First-principles data

Q: What does rev-vdW-DF2//r²SCAN+rVV10 give for the reaction AsH3(g) → AsH2* + H* (dissociative adsorption) at the two atoms of one dimer (bare Ge and bare Ge) on clean Si(001)-2×1, with its top three layers of Ge (2.36 nm² cell) (remark: not checked against measurements)?
A: The adsorption energy before reaction, E(adsorbed) − E(separated) is -0.62 eV and the product energy referenced to the separated reactants is -1.36 eV.

Task: estimate the PBEsol result for Ag_4/CH₃–Si(111) (one CH₃ on each top-layer Si atom) (best structure from the search, no reaction with the substrate) (remark: the same calculation in r2SCAN+rVV10 missed its lab check).
Answer: energy gain per atom on clustering of isolated adatoms (positive if clustering is favorable) 1.32 eV, adatom detachment energy (one atom, final state an isolated adatom) 2.17 eV, formation energy per metal atom (reference: bulk metal) 1.63 eV, average energy per atom needed to remove all atoms of the cluster from the surface to vacuum as free atoms 1.46 eV and fragmentation energy, N → 2 + 2 atoms, both fragments adsorbed 1.26 eV

Task: estimate the PBEsol result for wurtzite Al₀.₆₇Sc₀.₃₃N doped with 16.7% La on the cation sites ((0001) monodomain film, in-plane biaxial strain 0%, a single quasi-random Al₂₄Sc₁₆La₈N₄₈ configuration) (remark: not checked against measurements).
Answer: elastic constant C11 197 GPa, elastic constant C12 124 GPa, elastic constant C13 113 GPa, elastic constant C33 179 GPa and elastic constant C44 68 GPa

Task: estimate the ωB97M-V//PBE0-D3(BJ) result for gaseous BCl.
Answer: ground-state spin multiplicity, M = 2S + 1 1

Task: estimate the r²SCAN-D4//PBE0-D3(BJ) result for the gas-phase reaction Ca(OEt)2 → Ca(OEt) + OEt (remark: not checked against measurements).
Answer: bond dissociation enthalpy at 298 K 378.4 kJ/mol

Q: What does a collision-limit estimate on CCSD(T)//PBE0-D3(BJ) give for the gas-phase reaction Ga(NH2) → Ga + NH2 (remark: not checked against measurements)?
A: The log10 of an upper bound on the high-pressure rate constant in s⁻¹ at 200 °C is -23.6, the log10 of an upper bound on the high-pressure rate constant in s⁻¹ at 300 °C is -16.7 and the log10 of an upper bound on the high-pressure rate constant in s⁻¹ at 400 °C is -11.9.

Task: estimate the PBEsol ΔSCF on r²SCAN+rVV10 geometries result for a C atom (in C2H6GaO; bonded to 2 H, C and Ga) of the adsorbed product of the step O-GaEt2* + H2O → O-GaEt(OH)* + C2H6 (earlier: GaEt3 binds at O-H and loses Et as C2H6) on a-InGaZnO₄ (6.9 OH/nm²) (at a coverage of 0.86/nm²) (remark: its lab check passed, but had no case like this; one small patch, and a learned potential made the glass; the surface is metastable, as it has a lower form; the product may have lower forms).
Answer: C 1s XPS binding energy referred to the vacuum level of the surface before adsorption and calibrated to a single measured peak 289.51 eV

Q: What does CCSD(T)//ωB97X-D3(BJ) give for the gas-phase dissociative electron attachment e⁻ + SiF2Cl → SiF2 + Cl⁻ (remark: not checked against measurements)?
A: The thermochemical threshold at 0 K is -0.94 eV.

Q: What does LAK on r²SCAN geometries give for an O atom (bonded to 1 In and 2 Ga at 1.87 to 2.14 Å) in a-InGaO (In:Ga = 1:1) (quenched structure 3, no defects) (remark: such values missed their lab check; a learned potential made the glass)?
A: The ¹⁷O quadrupolar coupling constant C_Q is 5.97 MHz.

Q: What does r²SCAN+rVV10 give for vacancy-containing HfO₂, antipolar o-phase (Pbca), 3.12% of O lattice sites unoccupied without compensation (in-plane lattice fixed to that of the (001)-oriented polar phase under 0% biaxial strain, own lowest-energy orientation, Hf₃₂O₆₂ supercell) (remark: not checked against measurements)?
A: The relative energy (polar Pca2_1 film = 0) is -19.5 meV per formula unit.

Q: What does DD-PBE0 on HSE06 geometries give for the Vac_Y defect in C-type yttrium sesquioxide (charge +1, spin 1, on the Y site with 6 O at a mean 2.28 Å, about C1 symmetry, nucleus: O with 4 Y at 2.29 to 2.31 Å, 6.38 Å from the atom with the most spin, mean of 2 alike) (remark: the state is in doubt)?
A: The ¹⁷O Fermi contact term is -1.52 MHz, the ¹⁷O anisotropic HFCC A_aniso (A∥ = A_iso + 2A_aniso) is -1.46 MHz, the nuclear quadrupole coupling constant of ¹⁷O is 0.94 MHz and the ∫(ρ↑ − ρ↓) dV over the atom's Voronoi cell is 0.015 electrons.

Q: What does RPBE give for lithium metatantalate [R3c] (LiNbO₃ structure, under uniaxial tensile stress along [21̄1̄3])?
A: The σ_true (tension, ε = 1%) is 1.84 GPa, the σ_true (tension, ε = 2.5%) is 4.21 GPa, the σ_true (tension, ε = 3.8%) is 5.75 GPa, the σ_true (tension, ε = 4.4%) is 6.34 GPa, the σ_true (tension, ε = 5%) is 6.74 GPa and the σ_true (tension, ε = 6.2%) is 7.12 GPa.

Q: What does rev-vdW-DF2 give for Mo(CH3C(CH2)(CH3)N)((CH3)3CN)Cl2 adsorbed on Mo(110) precovered with 6.8 N per nm² (1.75 nm² cell) (remark: the surface itself rearranges; the layer rearranges into a higher form than its reference, and a lower one may exist)?
A: The shortest Mo_ads–Mo_surf distance is 2.56 Å, the shortest adsorbate-to-substrate C–Mo bond distance is 2.25 Å, the shortest adsorbate-to-substrate N–Mo bond distance is 1.94 Å, the shortest adsorbate-to-substrate Cl–Mo bond distance is 2.51 Å, the maximum C-C bond length within the adsorbate is 1.57 Å and the longest Mo–N bond in the adsorbed species is 2.07 Å.

Task: estimate the HSE06 on r²SCAN geometries result for a Zn atom (bonded to 4 O; 3.40 Å from the defect) (the higher in coupling of 2 such) at an O vacancy (charge 0; the missing O was bonded to 1 In and 3 Zn; nearest metals Zn at 1.6 Å, Zn at 1.8 Å, In at 1.9 Å, Zn at 3.1 Å and Zn at 3.2 Å) in a-InZnO (In:Zn = 1:3) (remark: such values missed their lab check; a learned potential made the glass; it may ionize in a larger cell; the sign means little, as η is near 1).
Answer: C_Q(⁶⁷Zn) 17.2 MHz

Q: What does PBE0-D3(BJ)/SMD//B3LYP-D4 give for the silicon nitride wet-etch step in which water, aided by H₃PO₄, cleaves the Si-N bond of the model cluster Si(NH₂)₃-NHSiH₃ in aqueous solution (plus 3 explicit H2O, etchant conc. 1 M, proceeding associatively) (remark: this method missed its lab check)?
A: The ΔG of the reactant complex vs. separated reactants (25 °C) is -19.0 kJ/mol, the Gibbs energy of activation Δ‡G for TS1 measured from the isolated reactants (formation of the Si-O bond, 25 °C) is 2.6 kJ/mol, the Gibbs free energy of the first intermediate (adduct) relative to the separated reactants at 25 °C is -18.4 kJ/mol, the G(INT2, adduct) − G(separated reactants) at 25 °C is -9.9 kJ/mol, the Gibbs energy ΔG at 25 °C of the third intermediate (an adduct) referenced to infinitely separated reactants is -68.9 kJ/mol and the G(INT4, adduct) − G(separated reactants) at 25 °C is -51.6 kJ/mol.

Task: estimate the optB86b-vdW on r²SCAN geometries result for Mo diffusing interstitially in tantalum disilicide [P6₂22] (remark: not checked against measurements).
Answer: activation energy for migration in three dimensions 1.16 eV and highest saddle-point energy along the Mo diffusion path relative to bulk Mo 5.96 eV

Q: What does HSE06 give for the La_Ce defect in cubic ceric oxide (remark: not checked against measurements)?
A: The maximum stable charge state, q_max is 3 e and the lowest stable charge state is -1 e.

Q: What does rev-vdW-DF2 with spin-orbit coupling give for a 4-layer stack of BN in Ab Ca Bc Cb stacking (sites lettered from the bottom, anions in capitals) (remark: not checked against measurements)?
A: The change in average atomic-site electrostatic potential from layer 1 to layer 2 (numbered from the bottom up) is -108.0 mV, the change in average atomic-site electrostatic potential from layer 2 to layer 3 (numbered from the bottom up) is -138.0 mV and the change in average atomic-site electrostatic potential from layer 3 to layer 4 (numbered from the bottom up) is -30.5 mV.

Task: estimate the TASK result for an O vacancy near the interface of HfO2 on Si(001) (4.2 Å into the amorphous HfO2 from interface 2, the lower (001) face of Si against HfO2, at a site bonded to 3 Hf) (remark: one site in one model; shallow levels aren't counted; the defect moves or rebonds away from this site; a lower structure may be missing).
Answer: charge state stable for all Fermi levels in the Si band gap 2 e

Task: estimate the r²SCAN+rVV10//rev-vdW-DF2 result for the reaction Al(N(CH3)2)2(Cp)* → Al(N(CH3)2)2* + (Cp)* on Al-terminated Al3Ta(110) (remark: the same calculation in rev-vdW-DF2 missed its lab check; the barrier may be too low, as DFT didn't follow the whole path).
Answer: energy barrier for the surface reaction from the adsorbed initial state 1.22 eV and TS energy vs. gas-phase reactant -2.01 eV

Task: estimate the LDA result for wurtzite Al₀.₇₅Sc₀.₂₅N doped with 16.7% Ga on the cation sites ((0001)-oriented film at -2% biaxial strain, single Al₂₈Sc₁₂Ga₈N₄₈ special quasirandom structure, lowest unconstrained polarization-switching path found for 48 formula units) (remark: not checked against measurements).
Answer: polarization reversal barrier 89.4 meV per formula unit

Task: estimate the PBE0-D3(BJ) result for gaseous Ti(NMe2)2(OiPr)2.
Answer: dipole moment 0.43 D, HOMO eigenvalue -5.83 eV, calculated HOMO-LUMO separation 5.31 eV, ZPVE 943.9 kJ/mol, absolute entropy at 298 K (standard state) 657 J/(mol K) and ω of the strongest IR band (harmonic) 2966 cm⁻¹

Q: What does HSE06 ΔSCF on r²SCAN+rVV10 geometries give for a surface O atom (bonded to H and Si, and to Ta of the adsorbate; level with the adsorbate-free surface's top heavy atom) beside the adsorbed product of the step O-TaCl4* + H2O → O-TaCl3(OH)* + HCl (earlier: TaCl5 binds at O-H and loses Cl as HCl) on α-cristobalite SiO2(101) with 4.9 single silanols per nm² (coverage 0.61 per nm²) (remark: its lab check passed, but had no case like this; the product may have lower forms)?
A: The O 1s XPS binding energy referred to the vacuum level of the surface before adsorption and calibrated to a single measured peak is 539.62 eV and the O 1s relative binding energy (substrate line set to zero) is 1.67 eV.

Task: estimate the r²SCAN (VASP) result for interstitial F at the coherent twin boundary on (111) in Al [Fm-3m].
Answer: Bader charge of F at the lowest-energy site in the fault -1.1 e, d_min(F–Al) at the minimum-energy site in the fault 1.997 Å, Bader charge on F in the bulk-like region far from the fault -1.1 e, distance from F to its nearest Al neighbor in the bulk-like region far from the fault 1.995 Å and ΔV_rel at a site remote from the fault plane 13.2 Å^3

Task: estimate the transition-state theory on ωB97M-V//r²SCAN+rVV10 result for tetrakis(dimethylamido)hafnium adsorbed on a full inhibitor layer of CF3COOH (bound by CF3COOH + OH* → C2O2F3* + H2O; 4.2 per nm²), less one molecule per cell, on amorphous HfO2 with 6.7 OH per nm² (1.19 nm² cell) (remark: not checked against measurements; one patch of a glass that a learned potential made; with estimated vibrations).
Answer: Arrhenius Ea for molecular desorption at 250 °C 0.90 eV, 150 °C rate constant for desorption as the intact molecule, as log10(k/s⁻¹) 8.3, 250 °C rate constant for desorption as the intact molecule, as log10(k/s⁻¹) 10.4 and 350 °C rate constant for desorption as the intact molecule, as log10(k/s⁻¹) 11.8

Task: estimate the HSE06 on r²SCAN+rVV10 geometries result for Pca2₁ ZrO₂ with 3.12% Mg on cation sites, compensated by vacancies on 1.56% of O sites ((111)-oriented film at +3% biaxial strain, single Zr₃₁MgO₆₃ special quasirandom structure, lowest unconstrained polarization-switching path found for 32 formula units) (remark: the polar phase is strongly distorted).
Answer: calculated band gap Eg (at the transition state) 5.28 eV

Q: What does r²SCAN+rVV10 give for O₃ on clean hexagonal La₂O₃(0001) (adsorbed as the whole molecule, 0.83 per square nanometre)?
A: The surface distortion energy is 1.93 eV, the energy cost of distorting the adsorbate from its free geometry to its adsorbed geometry is 0.40 eV, the interaction energy of the deformed adsorbate and surface is -3.61 eV, the E_ads,nl (nonlocal dispersion part of the adsorption energy) is -0.21 eV, the change in zero-point energy upon adsorption is 0.02 eV and the maximum adsorbate vibrational wavenumber (harmonic approximation) is 1052 cm⁻¹.

Q: What does ωB97M-V/C-PCM//B3LYP-D4 give for the cleavage of the Si–F bond by water, assisted by HF, in the Si(SiH₃)₃–F cluster model of halogen-etched silicon in aqueous solution (plus 3 explicit H2O, etchant conc. 1 M, proceeding associatively) (remark: this method missed its lab check; the change with temperature is unreliable)?
A: The lg(k/s⁻¹) per bond from Eyring theory at 80 °C and c(etchant) = 1 mol/L is -0.6.

Q: What does CCSD(T)//ωB97X-D3(BJ) give for the electron-attachment-induced dissociation of S₂Cl₂ gas into the SCl⁻ anion and neutral SCl (parent molecule: disulfur dichloride) (remark: not checked against measurements)?
A: The thermochemical threshold at 0 K is 0.10 eV.

Task: estimate the TASK result for L12 TaIr3 [Pm-3m] (remark: not checked against measurements).
Answer: ρ₀ × λ, isotropic constant electron mean free path 13.7 ×10⁻¹⁶ Ω m²

Q: What does ωB97M(2)//PBE0-D3(BJ) give for the gas-phase reaction ZnCl(NHMe) → ZnHCl + HN=CH2 (remark: not checked against measurements)?
A: The molar enthalpy of reaction, Δ_rH_m, at 298 K is 106.0 kJ/mol.

Task: estimate the r2SCAN result for a free-standing 0.21 nm thick (110) film of RhAl [Pm-3m] (1 atomic layer) (remark: not checked against measurements; magnetic here, unlike the bulk, perhaps spuriously).
Answer: excess energy with respect to bulk at 0 K 1.713 eV/atom and energy relative to bulk, normalised to the nominal surface area (T = 0 K) 2.19 J/m2